Calculated properties

Compound  Space group  Method  Modulus of rigidity [GPa]  Elastic modulus [GPa]
As3 Lu4 Se1  Cmmm, #65  DFT (PBEsol)  61  149